Calculated properties

the gas-phase dissociative electron attachment e⁻ + SiH3(nPr) → SiH3⁻ + nPr by B2GP-PLYP-D3(BJ)//ωB97X-D3(BJ) (remark: not checked against measurements) → thermodynamic threshold (T = 0 K) 2.28 eV
bare NiAl(110), C atom (in C4F4; bonded to 2 F and C) of reacted hexafluorobutadiene (split into 2 × F (on Al) and C4F4 (on Al and Ni)), coverage 1.08 per nm² by RPBE ΔSCF on r2SCAN+rVV10 geometries (remark: its lab check passed, but had no case like this; other products may be lower) → C 1s binding energy (referenced to the Fermi level, calibrated to one measured line) 287.81 eV
amorphous InGaZnO_x (In/Ga/Zn molar ratio 10/1/1), O atom (bonded to 2 In and 1 Ga; 1.91 Å from the defect) at interstitial H (charge +1; as a hydroxyl; nearest metals In at 2.5 Å, In at 2.7 Å, Ga at 2.7 Å, In at 2.8 Å and In at 2.9 Å) by DFT-r2SCAN (remark: not checked against measurements; a learned potential made the glass; includes a lasting rearrangement of the glass; without the cell's charged background, about 0.2 eV higher per unit of positive charge; with the core hole its sign may differ) → initial-state O 1s core-level binding energy shift relative to the O average in the defect-free film 0.54 eV, O 1s binding energy shift in the initial-state approximation, relative to the same atom without the defect 0.39 eV
amorphous InGaZnO_x (In/Ga/Zn molar ratio 2/1/3), Zn atom (bonded to 4 O; 3.66 Å from the defect) at an O vacancy holding two H (charge +2; as one H on metal and a hydroxyl; the missing O was bonded to 1 In and 3 Zn; nearest metals Zn at 1.7 Å, Zn at 2.2 Å, Zn at 2.2 Å, In at 2.5 Å and Zn at 3.0 Å) by DFT-r2SCAN (remark: not checked against measurements; a learned potential made the glass; without the cell's charged background, about 0.2 eV higher per unit of positive charge; with the core hole its sign may differ) → initial-state Zn 1s core-level binding energy shift relative to the Zn average in the defect-free film 0.63 eV, Zn 1s binding energy shift in the initial-state approximation, relative to the same atom without the defect -0.17 eV
homogeneous gas-phase silylation step RuCl2(CO)3 + SiH4 → Ru(SiH3)Cl(CO)3 + HCl by transition-state theory with Eckart tunneling on PBE0-D3(BJ)//ωB97X-D3(BJ) (remark: not checked against measurements) → log₁₀[k<sub>∞</sub>(100 °C)/(cm³ molec⁻¹ s⁻¹)] -13.1, log₁₀[k<sub>∞</sub>(200 °C)/(cm³ molec⁻¹ s⁻¹)] -13.1, log₁₀[k<sub>∞</sub>(300 °C)/(cm³ molec⁻¹ s⁻¹)] -13.1, log₁₀[k<sub>∞</sub>(400 °C)/(cm³ molec⁻¹ s⁻¹)] -13.0
fluorine–silicon neutral-atom pair in isolation, lowest state found, referenced to the free atoms by scalar-relativistic CCSD(T) (remark: not checked against measurements) → interaction energy ΔE<sub>int</sub> at 0.1 Å 9482.9 eV, interaction energy ΔE<sub>int</sub> at 0.125 Å 6661.2 eV, interaction energy ΔE<sub>int</sub> at 0.15 Å 4928.7 eV, interaction energy ΔE<sub>int</sub> at 0.2 Å 2965.5 eV, interaction energy ΔE<sub>int</sub> at 0.25 Å 1897.1 eV, interaction energy ΔE<sub>int</sub> at 0.3 Å 1256.9 eV
(N<sub>2</sub>)_i in a-GaZnO (Ga:Zn = 2:1), at a site beside a void where it rests at charge 0 as an N2 molecule, with N bonded to Zn at 2.32 Å, and N bonded to Zn at 2.35 Å, Zn at 2.45 Å, Fermi level at the conduction band minimum, against N2 gas by HSE06 (relaxed in HSE06) (remark: a learned potential made the glass; not checked against measurements; without dispersion; one site in one model; includes a lasting rearrangement of the glass) → energy of formation for charge state 0 1.29 eV
arsenic triselenide (C2/m), tungsten at an interstitial site, chemical potentials referenced to the elemental phases by rev-vdW-DF2 with HSE06 band edges (remark: a lower state may be missing; not checked against measurements) → energy of defect formation with the Fermi level at the gap centre 1.84 eV, energetically most favorable charge state, Fermi level halfway between VBM and CBM 2 e